First-principles data

compound & space group & functional & result \\
\hline
SnMo5O8 & P21/c & r²SCAN+U & mean Bader basin volume (Sn) 22.2 Å³; mean Bader basin volume (Mo) 12.6 Å³; mean Bader basin volume (O) 12.3 Å³ \\
orthorhombic Ti$_{2}$TaAl$_{3}$ & Cmmm & DFT-r2SCAN & mean Bader basin volume (Ti) 12.1 Å³; mean Bader basin volume (Ta) 22.3 Å³; mean Bader basin volume (Al) 16.8 Å³ \\
rhombohedral Cs$_{4}$NaPa$_{3}$Se$_{8}$ & R$\bar{3}$m & r²SCAN+rVV10 & mean Bader basin volume (Cs) 37.8 Å³; mean Bader basin volume (Na) 9.7 Å³; mean Bader basin volume (Pa) 22.5 Å³; mean Bader basin volume (Se) 38.2 Å³ \\
RbK5Cl6 & C2/m & r²SCAN+rVV10 & mean Bader basin volume (Rb) 27.8 Å³; mean Bader basin volume (K) 21.5 Å³; mean Bader basin volume (Cl) 39.4 Å³ \\
orthorhombic LiMnH$_{3}$ & Pmmn & DFT-r2SCAN & mean Bader basin volume (Li) 3.4 Å³; mean Bader basin volume (Mn) 10.9 Å³; mean Bader basin volume (H) 7.1 Å³ \\
orthorhombic Sr$_{2}$ZnTe$_{3}$ & Pnma & r²SCAN+rVV10 & mean Bader basin volume (Sr) 20.8 Å³; mean Bader basin volume (Zn) 16.1 Å³; mean Bader basin volume (Te) 45.6 Å³ \\
monoclinic Li$_{2}$Ni$_{3}$RhO$_{8}$ & C2/m & r²SCAN+U & mean Bader basin volume (Li) 3.2 Å³; mean Bader basin volume (Ni) 7.3 Å³; mean Bader basin volume (Rh) 11.1 Å³; mean Bader basin volume (O) 12.2 Å³ \\
tetragonal USnO & P4/nmm & DFT-r2SCAN & mean Bader basin volume (U) 20.8 Å³; mean Bader basin volume (Sn) 30.0 Å³; mean Bader basin volume (O) 12.2 Å³ \\